the reaction Mo((CH3)3CN)2(N(CH3)2)2* → Mo((CH3)3CN)2(N(CH3)2)* + N(CH3)2* on Si-terminated tetragonal MoSi2(112) precovered with 4.8 H per nm² (surface cell area 1.65 nm²) was studied in rev-vdW-DF2, where its Mo-N separation at the saddle point for the dissociating bond equals 3.60 Å, its TS imaginary mode frequency with a frozen slab (absolute value) equals 76 1/cm, its net QTAIM charge on the adsorbate in the transition state equals -0.90 e and its ZPE(TS) − ZPE(reactant state) equals -0.04 eV.